intermetallic Ba2PtAu3In4 in P-4m2 by r²SCAN → DOS at the Fermi level 0.51 per eV per atom